Computed values

compound; symmetry; functional; remark; electron band mass [m_0]
Zr4Rh4As3P; P-43m, #215; TASK; doubtful; 0.42
SrZrPbO5; P-1, #2; PBEsol; -; 0.39
LaYV2O8; I-4m2; PBEsol; -; 1.15
Ca6TiS8; Fm-3m, #225; r2SCAN; doubtful; 1.63